Computed values

LuAu3As2 (C2/m), at 10 GPa by DFT (PBEsol) => volume 17.9 Å3/atom
Mo₂NbSnS₈ (Amm2, no. 38) by HSE06+D3(BJ) => calculated bandgap energy 0.00 eV
CoCrF₆ (R3̄, no. 148) by RPA@r2SCAN => E_f -2.42 eV/atom
Ta₄CoW₅ (P4/mmm, no. 123), fixed Ta₄NbW₅ cell by PBEsol+DMFT => largest long-lived d-shell local moment in the paramagnetic state 1.079 μB, max. instantaneous d moment 1.706 μB, quasiparticle mass enhancement 1/Z 1.963
Mg3Cu3Bi4 (P-43m) by PET-OMat-S (machine-learned potential) => E_f 0.17 eV/atom
PdIr₆Sn₄ (P3m1, no. 156) by PET-OMat-S (machine-learned potential) => volume 17.7 Å3/atom
C₆Br₆ (P2₁/c, no. 14), fixed C₆I₆ cell by rVV10 => effective mass of electrons 0.60 m_0
MoNi2Si2 (I4/mmm) by TM => E_f -0.47 eV/atom
Sr₂CuMnO₃Se (P4/nmm, no. 129) by DFT (PBEsol) => E_f -1.98 eV/atom
SrIn₃ (Pm3̄m, no. 221) by r2SCAN meta-GGA => lowest Γ-point phonon frequency excluding acoustic modes (imaginary reported as negative) 52.34 1/cm
SrAuAs (P6̄m2, no. 187) by DFT-LDA => volume 23.3 Å3/atom
C4H9NO4Se (Pc), at 3 GPa by rVV10 (remark: doubtful: the cell isn't fully relaxed) => orientationally averaged effective hole mass (harmonic average) 1.550 m_0